First-principles data

We ran DD-RSH-CAM on interstitial H in Tl3BSe3 (P21/m) and found that its ε(-/+) − Ev is 0.49 eV and its Ec − ε(-/+) is 0.81 eV.

When CaAuSi (P-6m2) is calculated with r²SCAN, the main component Vzz of the EFG tensor at Au is 42.4 ×10²¹ V/m² and the Au-site field-gradient asymmetry parameter is 0.00.